Crystal  Symmetry  Case  Functional  Remark  Calculated band gap [eV]
rhombohedral SnGeBi2S5  R3m, no. 160  -  HSE03  doubtful: the gap is so narrow that the bands may be crossed or inverted  0.1
NiPt5Fe2  I4/mmm  -3.6% biaxial strain in the (001) plane, other dimensions held  HISS  -  0.0
rhombohedral CdAl4As4S  R3m, no. 160  -  MVS  -  2.2
tetragonal Y2AsN  P4/mmm, no. 123  -  HSE06  -  0.0